First-principles data

one extra H2O molecule (intact or dissociated into two OH groups) in amorphous In-Ga-Zn-O (In:Ga:Zn = 2:1:2), at a site beside a void where it rests at charge 0 as two hydroxyls, with O bonded to In at 2.10 Å, In at 2.12 Å, and O bonded to Zn at 2.06 Å, Zn at 2.16 Å, In at 2.32 Å / HSE06 (relaxed in HSE06) (remark: a learned potential made the glass; not checked against measurements, and a related check on crystals missed; one site in one model; includes a lasting rearrangement of the glass) / reaction energy for dissociation of the molecule into two hydroxyls: -0.71 eV
one extra H2O molecule (intact or dissociated into two OH groups) in amorphous In-Ga-Zn-O (In:Ga:Zn = 4:1:1), at a site beside a void where it rests at charge 0 as two hydroxyls, with O bonded to Ga at 1.86 Å, In at 2.19 Å, and O bonded to Zn at 2.10 Å, In at 2.25 Å, In at 2.27 Å / HSE06 (relaxed in HSE06) (remark: a learned potential made the glass; not checked against measurements, and a related check on crystals missed; one site in one model) / reaction energy for dissociation of the molecule into two hydroxyls: -0.56 eV
H2O impurity (one molecule, intact or as two OH) in amorphous InGaZnO4 from a 270 K/ps quench, void-adjacent site average / HISS (remark: a learned potential made the glass; not checked against measurements, and a related check on crystals missed) / reaction energy for dissociation of the molecule into two hydroxyls: -0.80 eV
one added water molecule (whole or as two hydroxyls) in amorphous Ga-Zn oxide (Ga:Zn = 1:1), at a site beside a void where it rests at charge 0 as two hydroxyls, with O bonded to Ga at 1.88 Å, Ga at 1.98 Å, and O bonded to Ga at 2.00 Å, Ga at 2.14 Å, Ga at 2.20 Å / r2SCAN (remark: a learned potential made the glass; not checked against measurements, and a related check on crystals missed; one site in one model) / reaction energy for dissociation of the molecule into two hydroxyls: -0.17 eV
one added water molecule (whole or as two hydroxyls) in amorphous In-Ga-Zn oxide (In:Ga:Zn = 2:1:3), at a site beside a void where it rests at charge 0 as two hydroxyls, with O bonded to Zn at 2.03 Å, Zn at 2.23 Å, In at 2.27 Å, and O bonded to Ga at 1.89 Å, Zn at 1.99 Å, Zn at 2.20 Å / HISS (remark: a learned potential made the glass; not checked against measurements, and a related check on crystals missed; one site in one model; includes a lasting rearrangement of the glass) / reaction energy for dissociation of the molecule into two hydroxyls: -2.10 eV
one extra H2O molecule (intact or dissociated into two OH groups) in amorphous In-Ga-Zn-O (In:Ga:Zn = 1:3:2), at a site beside a void where it rests at charge 0 as two hydroxyls, with O bonded to Ga at 1.89 Å, Zn at 2.00 Å, Zn at 2.28 Å, and O bonded to Ga at 1.94 Å, Zn at 1.99 Å / HSE06 (remark: a learned potential made the glass; not checked against measurements, and a related check on crystals missed; one site in one model) / reaction energy for dissociation of the molecule into two hydroxyls: -0.91 eV
one added water molecule (whole or as two hydroxyls) in amorphous In-Ga-Zn oxide (In:Ga:Zn = 3:1:1), at a site beside a void where it rests at charge 0 as two hydroxyls, with O bonded to Ga at 1.89 Å, In at 2.23 Å, and O bonded to Ga at 1.97 Å, In at 2.23 Å / HSE06 (remark: a learned potential made the glass; not checked against measurements, and a related check on crystals missed; one site in one model) / reaction energy for dissociation of the molecule into two hydroxyls: -0.27 eV
interstitial water molecule (undissociated or as an OH pair) in a-In2O3, at a site beside a void where it rests at charge 0 as two hydroxyls, with O bonded to In at 2.19 Å, In at 2.20 Å, In at 2.62 Å, and O bonded to In at 2.21 Å, In at 2.23 Å / HSE06 (relaxed in HSE06) (remark: a learned potential made the glass; not checked against measurements, and a related check on crystals missed; one site in one model) / reaction energy for dissociation of the molecule into two hydroxyls: -0.33 eV
one added water molecule (whole or as two hydroxyls) in amorphous In-Ga oxide (In:Ga = 3:1), at a site beside a void where it rests at charge 0 as two hydroxyls, with O bonded to Ga at 1.95 Å, In at 2.14 Å, In at 2.30 Å, and O bonded to Ga at 1.88 Å, In at 2.24 Å / HISS (remark: a learned potential made the glass; not checked against measurements, and a related check on crystals missed; one site in one model; includes a lasting rearrangement of the glass) / reaction energy for dissociation of the molecule into two hydroxyls: -1.32 eV
one extra H2O molecule (intact or dissociated into two OH groups) in amorphous In-Ga-Zn-O (In:Ga:Zn = 2:1:1), at a site beside a void where it rests at charge 0 as two hydroxyls, with O bonded to Ga at 1.99 Å, In at 2.17 Å, In at 2.49 Å, and O bonded to In at 2.04 Å, In at 2.15 Å / DD-PBE0 (remark: a learned potential made the glass; not checked against measurements, and a related check on crystals missed; one site in one model) / reaction energy for dissociation of the molecule into two hydroxyls: -0.61 eV
one added water molecule (whole or as two hydroxyls) in amorphous In-Zn oxide (In:Zn = 1:1), at a site beside a void where it rests at charge 0 as two hydroxyls, with O bonded to Zn at 1.95 Å, Zn at 2.12 Å, In at 2.15 Å, and O bonded to Zn at 2.01 Å, Zn at 2.14 Å, Zn at 2.23 Å / DD-PBE0 (remark: a learned potential made the glass; not checked against measurements, and a related check on crystals missed; one site in one model; includes a lasting rearrangement of the glass) / reaction energy for dissociation of the molecule into two hydroxyls: -0.19 eV
one added water molecule (whole or as two hydroxyls) in amorphous In-Ga-Zn oxide (In:Ga:Zn = 3:1:2), mean over sites beside voids / HISS (remark: a learned potential made the glass; not checked against measurements, and a related check on crystals missed) / reaction energy for dissociation of the molecule into two hydroxyls: -0.77 eV
one extra H2O molecule (intact or dissociated into two OH groups) in amorphous In-Ga-Zn-O (In:Ga:Zn = 5:1:6), at a site beside a void where it rests at charge 0 as two hydroxyls, with O bonded to Zn at 1.99 Å, In at 2.30 Å, In at 2.47 Å, and O bonded to Zn at 2.01 Å, Zn at 2.03 Å, In at 2.16 Å / r2SCAN (remark: a learned potential made the glass; not checked against measurements, and a related check on crystals missed; one site in one model) / reaction energy for dissociation of the molecule into two hydroxyls: -0.35 eV
one added water molecule (whole or as two hydroxyls) in amorphous In-Zn oxide (In:Zn = 1:2), at a site beside a void where it rests at charge 0 as two hydroxyls, with O bonded to Zn at 1.96 Å, Zn at 1.99 Å, In at 2.21 Å, and O bonded to Zn at 1.95 Å, Zn at 2.11 Å / HISS (remark: a learned potential made the glass; not checked against measurements, and a related check on crystals missed; one site in one model) / reaction energy for dissociation of the molecule into two hydroxyls: -0.18 eV
one extra H2O molecule (intact or dissociated into two OH groups) in amorphous In-Ga-Zn-O (In:Ga:Zn = 1:1:2), at a site beside a void where it rests at charge 0 as two hydroxyls, with O bonded to Zn at 1.92 Å, Zn at 2.08 Å, In at 2.35 Å, and O bonded to Ga at 1.83 Å, Zn at 1.97 Å / HISS (remark: a learned potential made the glass; not checked against measurements, and a related check on crystals missed; one site in one model) / reaction energy for dissociation of the molecule into two hydroxyls: -0.99 eV
one extra H2O molecule (intact or dissociated into two OH groups) in amorphous In-Ga-Zn-O (In:Ga:Zn = 5:1:3), at a site beside a void where it rests at charge 0 as two hydroxyls, with O bonded to Zn at 2.06 Å, In at 2.23 Å, In at 2.24 Å, and O bonded to Zn at 2.08 Å, In at 2.15 Å, In at 2.51 Å / HISS (remark: a learned potential made the glass; not checked against measurements, and a related check on crystals missed; one site in one model) / reaction energy for dissociation of the molecule into two hydroxyls: -0.40 eV